First-principles data

crystal & space group & system & functional & remark & result \\
\hline
Si on Ga's site with added H near the interface of Si3N4 on the polar faces of GaN & - & 5.9 Å into the GaN from interface 1, the Ga face, (0001), of GaN against Si3N4 & HISS & one site in one model; the passivant doesn't stay bonded at the defect; the same calculation in HSE06 missed its lab check & E(+2/0) − E$_{V}$, with E$_{V}$ of GaN 2.88 eV \\
SiO$_{2}$/Si$_{0.75}$Ge$_{0.25}$(001) strained to Si & - & Si dangling bond (backed by two Si and one Ge, a model of the Pb1 centre) near the interface, 1.0 Å into the Si0.75Ge0.25 from interface 1, total charge -1, reaction: Si-H → bare Si + H in a nearby bond & HISS + transition-state theory with a kT/h prefactor & one path at one site in one model; the products have a lower arrangement; the same calculation in HSE06 missed its lab check & log10 k_−1 (k_−1 in s⁻¹, reverse step, ZPE-corrected) at 125 °C 9.4; log10 k_−1 (k_−1 in s⁻¹, reverse step, ZPE-corrected) at 400 °C 11.1 \\
gas-phase dissociation MgCp(SiMe3) → Mg(SiMe3) + Cp & - & - & PBE0-D3(BJ)//ωB97X-D3(BJ) & not checked against measurements & dissociation energy at 0 K 3.49 eV \\
diffusion of the pair of substitutional Mn and a vacancy on Ru sites along the Σ3 (111)[1-10] symmetric tilt grain boundary in CsCl-type RuAl & - & - & PBEsol & not checked against measurements & migration barrier E$_{m}$, [1-10] direction 2.59 eV; migration barrier E$_{m}$, [11-2] direction 2.59 eV; excess migration barrier over bulk for the easiest direction 0.17 eV; migration barrier in the easiest direction minus the bulk's, plus the segregation energy -0.71 eV \\
4H-SiC & - & Al at the Si position complexed with a C vacancy, on the hexagonal site of C and the quasi-cubic site of Si, magnetic moment 0 μB at charge +1 and 1 μB at charge 0, metastable configuration at charge +1 & r2SCAN & this method missed its lab check & (0/+) donor level above the valence band 1.52 eV; (0/+) donor level below the conduction band 1.09 eV \\
antipolar orthorhombic Pbca ZrO$_{2}$ with a zinc cation fraction of 3.12% and a compensating oxygen-vacancy concentration of 1.56% of O sites & - & coherent with the (001) plane of the polar phase at -2% biaxial strain, in its own most stable orientation, one SQS supercell (Zr$_{31}$ZnO$_{63}$) & r2SCAN+rVV10 & - & mean q$_{B}$(Zn) 1.37 e; mean q$_{B}$(Zr) 2.69 e; mean q$_{B}$(O) -1.34 e \\
quartz (SiO$_{2}$) & P3$_{2}$21 & Ge at the Si position complexed with interstitial O, most stable geometry for each charge state & HSE06 & not checked against measurements & lowest principal value of the defect elastic dipole, q = -2, Fermi energy at the valence-band maximum (expansion positive) 0.2 eV; intermediate principal component of the defect elastic dipole in charge state -2, Fermi energy at the valence-band maximum, positive for a defect that expands the host 8.9 eV; P$_{1}$ in the -2 charge state for E$_{F}$ = E$_{v}$ (elastic dipole principal values ordered P$_{1}$ ≥ P$_{2}$ ≥ P$_{3}$, positive for dilatation of the crystal) 10.9 eV \\
adsorbed H atom on Rh(211) in the presence of preadsorbed ethylcyclopentadienyl (2.2 nm⁻²) & - & in-plane cell area 1.78 nm² & rev-vdW-DF2 & the search may have missed a lower arrangement of the layer & nearest surface Rh distance from adsorbate H 1.75 Å \\
bare GaN(10-10) & - & ordered monolayer of the phosphonic acid C11H26NO3P (R-PO(OH)2 → RPO3H* + H*, R = 11-aminoundecyl, H* on a surface anion), 3.04 molecules per nm², 1 per cell & r2SCAN+rVV10 on rev-vdW-DF2 geometries & this kind of calculation missed its lab check; such changes were mostly too negative; protons moved, so the layer isn't quite the equation's product & work function shift relative to the uncoated surface, from the vacuum potential step in the absence of band bending -0.14 eV \\
reconstructed hydroxylated tetragonal SrTiO$_{3}$(001), SrO-terminated, with OH bridging two Sr and lattice OH, after replacing 5.0 OH per nm² by F & - & surface area of 1.21 nm² per cell & r2SCAN+rVV10 & - & number of broken back bonds per cell 0 \\
amorphous oxide with a metal composition of In:Ga:Zn = 3:1:1 & - & O atom (bonded to 4 In at 2.13 to 2.31 Å), no defects, quench #8 & r2SCAN with semicore states & such values missed their lab check; a learned potential made the glass & C_Q(¹⁷O) -2.98 MHz \\
TiSi$_{2}$(C54)(001), rearranged from the bare surface, at 7.7 adsorbed F per nm² & - & removal of one surface atom as SiF4(g), surface area of 1.57 nm² per cell & RPBE//r2SCAN+rVV10 & not checked against measurements; a rebuilt layer, which a real surface needn't reach; an upper bound & ΔE$_{rem}$ (minimum over sites found, any ligands supplied by the surface) -0.39 eV \\
non-crystalline In-Ga oxide of metal composition In:Ga = 2:1 & - & O atom (bonded to 4 In at 2.06 to 2.22 Å), no defects, quench #4 & r2SCAN with semicore states & such values missed their lab check; a learned potential made the glass & C_Q(¹⁷O) 2.41 MHz \\
the reaction CCH2NH2* → CCHNH2* + H* on Co/Si-terminated CoSi2(110) & - & - & optB88-vdW//rev-vdW-DF2 & the same calculation in rev-vdW-DF2 missed its lab check & forward barrier E$_{a}$,fwd, referenced to the adsorbed reactant 0.97 eV \\
the reactant complex of the gas-phase protolysis Hf(CH3O)(OH)3 + H2O → Hf(OH)4 + CH3OH & - & singlet & PBE0-D3(BJ)//ωB97X-D3(BJ) & not checked against measurements & enthalpy relative to the separated reactants at 298 K -47.0 kJ/mol \\
bare (001) surface of the monoclinic polymorph of ZrO$_{2}$ & - & ordered monolayer of the phosphonic acid C12H27O3P (R-PO(OH)2 → RPO3H* + H*, R = dodecyl, H* on a surface anion), areal density 3.73 nm⁻², 1-molecule supercell & BEEF-vdW on rev-vdW-DF2 geometries & not checked against measurements; the surface may rebuild to a lower form; includes a rearrangement of the surface & per-molecule reaction energy ΔE$_{r}$ (from the uncoated surface and gaseous reactant, ΔE$_{r}$ < 0 favorable) -3.16 eV \\